DFT results

Task: estimate the DFT-HSE06 result for orthorhombic MgCu₂SiS₂Te₂ (Fmm2).
Answer: enthalpy of formation -0.57 eV per atom

Task: estimate the HISS result for tetragonal Hf₂MoPd(110) surface (P4/mmm) (4.7 Å thick).
Answer: vacuum work function 4.15 eV

Q: What does DFT (LDA) give for substitutional Cl on the Br site in orthorhombic titanium oxybromide (Pmmn) (1 of 8 replaced) (remark: doubtful: it includes the strain energy of another functional's geometry)?
A: The energy of substitution is -0.46 eV.

Task: estimate the DFT-r2SCAN result for Al substituting for Sn in SnGeO4 (Cmmm) (25% Al).
Answer: computed maximum bandgap in the neighbourhood of the Fermi energy 2.375 eV and computed HOMO-LUMO gap 0.000 eV